Calculations on a neutral selenium-site vacancy (V_Se) (site 3 of 3) in ordered WS0.5Se1.5 [P3m1, trigonal] (supercell size: 24 atoms, reference: pure elements) with DFT-PBE (remark: doubtful: it includes the strain energy of another functional's geometry) yield a defect formation energy of 2.48 eV. With DFT (LDA), we obtain for a (11-20)-cut slab of AlBN2 (~7 Å slab cut parallel to {110} of the cubic parent structure, with Sb occupying the outermost Al sites) a calculated lowest direct bandgap of 1.889 eV. With DFT (LDA), we obtain for the CoGeNiSi (0 0 1) surface [P21/m, monoclinic] (slab thickness = 17.6 Å) an electronic density of states near the Fermi level (within about 0.2 eV) of 0.537 states/eV per atom. With PBE+D3(BJ), we obtain for a two-dimensional structure of CNb2S2 [R-3m, rhombohedral] (1-layer slab) a cleavage energy Ecl of 0.60 J m-2. Calculations on the ST12 germanium (0 0 1) surface (5.4 Å thick hydrogen-passivated film) with DFT-PBE yield a conduction band minimum below the vacuum level of 3.44 eV. Calculations on a neutral antimony-site vacancy (V_Sb) in antimony(III) sulfide [R-3m, rhombohedral] (35-atom supercell at +1.5% equibiaxial strain parallel to (0001), S-rich growth conditions) with PET-OMat-S+D3(BJ) (machine-learned potential) yield a defect formation energy of 0.65 eV. With optB88-vdW, we obtain for WMoTe4 [P21/m] an electronic density of states near the Fermi level (within about 0.4 eV) of 0.317 states/eV per atom. Calculations on a neutral magnesium-site vacancy (V_Mg) (site 2 of 2) in ordered Mg0.75Zn0.25O [R-3m, rhombohedral] (32-atom host supercell) with DFT (LDA) yield a net spin magnetization integrated over the cell of 0.000 μ_B and a maximum local spin moment of 0.000 μ_B.